Simulation summary

With DFT-r2SCAN, we obtain for tetragonal ordered Sn₀.₁Si₀.₄Ge₀.₅ (I-4m2) (ε_biax = -3.6% in the (001) plane) a theoretical Eg of 0.18 eV. Calculations on Li2ZrSO6 (R3) with DFT-r2SCAN yield a volume of 9.2 A^3/atom. With HSEsol, we obtain for rhombohedral scandium indium oxide (ScInO₃) (R3c) a theoretical smallest valence-to-conduction band gap at the same k-point of 4.324 eV. With DFT-PBEsol, we obtain for trigonal ordered Hg₀.₅Zn₀.₅S (P3m1) (3 GPa) (remark: without LO-TO splitting) a maximum zone-center phonon frequency (no LO-TO splitting) of 347 cm^-1. Calculations on SnSiGe2 (R-3m) (+0.75% biaxial strain in the (0001) plane) with AM05 yield a near-Fermi-level density of states (DOS, window half-width ≈ 0.2 eV) of 0.186 states/eV per atom. With DFT-r2SCAN, we obtain for orthorhombic molybdenum tin selenide (MoSnSe₄) (Imma) a theoretical Eg of 0.00 eV. Calculations on monoclinic hafnium cobalt iridium silicide (HfCoIr₂Si₄) (Pm) (ε_biax = +1.5% in the (001) plane) with PET-MAD-S 1.6 (machine-learned potential) yield a strain energy Es of 5.294 meV/atom and an avg. in-plane stress (+ = tension) of 3.812 GPa. With DFT-PBE, we obtain for orthorhombic lead strontium zirconium oxide (PbSrZr₂O₆) (Pmm2) (remark: doubtful) an effective mass of electrons of 1.24 m₀. With DFT-r2SCAN, we obtain for hexagonal molybdenum chromium nitride (Mo₃CrN₄) (P-6m2) (ordered, space group P3m1, 6% unlike pairs) a near-Fermi-level density of states (DOS, window half-width ≈ 0.4 eV) of 0.546 states/eV per atom. Calculations on tetragonal As1 Li2 O6 Ta1 (P4/m) with GW (G₀W₀@PBE) yield a theoretical smallest valence-to-conduction band gap at the same k-point of 3.264 eV. Calculations on orthorhombic Al6 Co2 Cu1 Ni1 Pt2 (Pmm2) with DFT-PBE yield a near-Fermi-level density of states (DOS, window half-width ≈ 0.4 eV) of 0.373 states/eV per atom. Calculations on 2H-GaAs with DFT (LDA) yield a single-crystal elastic constant C33 of 163.4 GPa, a single-crystal elastic constant C44 of 36.82 GPa, a Poisson's ratio νH in the Hill approximation of 0.244, a Vickers hardness (empirical model) of 6.850 GPa, a longitudinal wave velocity of the polycrystalline aggregate of 4.977 km s⁻¹ and a polycrystalline transverse sound velocity of 2.895 km s⁻¹. In the lab, GaAs (F-43m) shows a Poisson's ratio of 0.24, a microindentation hardness of 7.5 GPa, a longitudinal speed of sound of 5.24 km/s and a transverse speed of sound of 3.35 km/s (single crystal, 300 K, piezoelectrically active shear mode). With PET-OMat-S (machine-learned potential), we obtain for tetragonal CaFeCoBi₂ intermetallic (I-4m2) a single-crystal elastic constant C44 of 20.32 GPa. Calculations on rock salt ScBi (Fm-3m) with DFT-PBE yield a volume of 27.4 A^3/atom. With DFT-PBEsol, we obtain for tetragonal strontium vanadium manganese oxide (Sr₂VMnO₆) (P4/mmm) a D_calc of 5.677 g/cm^3, a nearest-neighbor distance averaged over all atoms of 2.043 angstrom, a unit-cell edge length a of 3.829 angstrom, a lattice constant c of 7.526 angstrom and an average V-site bond length (6 nearest neighbors) of 1.898 angstrom. Calculations on rhombohedral ordered CoSi₀.₂₅Ge₀.₇₅ (R3) with MACE-MPA-0 (machine-learned potential) yield a G_VRH of 90.38 GPa, a polycrystalline Young's modulus (Hill) of 232.4 GPa, a single-crystal elastic constant C11 of 309.1 GPa, a single-crystal elastic constant C12 of 125.7 GPa, a single-crystal elastic constant C13 of 108.8 GPa and a single-crystal elastic constant C33 of 324.1 GPa. Calculations on orthorhombic As1 Nb1 P1 Ta1 (Imm2) (ε_biax = +1.5% in the (001) plane) with DFT-r2SCAN yield an average vF of 3.558 10⁵ m/s, a strain energy Es of 8.174 meV/atom and an avg. in-plane stress (+ = tension) of 5.293 GPa. With PET-MAD-S 1.6 (machine-learned potential), we obtain for SrCu2O3 (Cmmm) (-1.2% biaxial strain in the (010) plane) a strain energy Es of 2.202 meV/atom and an avg. in-plane stress (+ = tension) of -2.259 GPa. Calculations on rhombohedral ruthenium cobalt nickel silicide (RuCo₂NiSi₈) (R3m) with AM05 (remark: doubtful: it includes the strain energy of another functional's geometry) yield a heat of formation of -0.51 eV/atom. With DFT-PBE, we obtain for rhombohedral Ru₂Cu₃ intermetallic (R-3m) (remark: doubtful: it includes the strain energy of another functional's geometry) a heat of formation of 0.14 eV/atom. Calculations on rhombohedral indium gallium selenide (InGaSe₃) (R32) with MACE-MPA-0 (machine-learned potential) yield a volume of 24.3 A^3/atom. Calculations on trigonal Ga1 In2 P1 Sb2 (P3m1) (in the unit cell of In₂GaAsSb₂) with DFT-PBEsol yield a nearest-neighbor distance averaged over all atoms of 2.638 angstrom and an average P-site bond length (4 nearest neighbors) of 2.638 angstrom. Calculations on trigonal copper indium gallium oxide (Cu₂InGaO₄) (P-3m1) (ε_biax = +0.8% in the (10-10) plane) with HSE03 (remark: doubtful: it includes the strain energy of another functional's geometry) yield a strain energy Es of 4.247 meV/atom. With DFT-PBE, we obtain for a 2D sheet of tin zirconium selenide (Sn₂ZrSe₆) (remark: doubtful: it includes the strain energy of another functional's geometry) a heat of formation of -0.63 eV/atom.